Calculated properties

## InAl$_3$P$_4$ (P$\bar{4}$3m), potassium-on-indium substitution (KIn), ordered phase of the alloy
DD-RSH-CAM results
closest potassium–phosphorus distance, charge state -1: 2.74 Å
distance of the K atom from the lattice site, charge -1: 0.47 Å
closest potassium–phosphorus distance, charge state -2: 2.79 Å
distance of the K atom from the lattice site, charge -2: 0.08 Å